monoclinic CaPbAl4O8 in P2_1
functional: DFT-HSE06
calculated direct gap Eg^dir: 5.13 eV

Ba3Zn3(TeO6)(PO4)2 in P321
functional: DFT-HSE06
calculated direct gap Eg^dir: 5.13 eV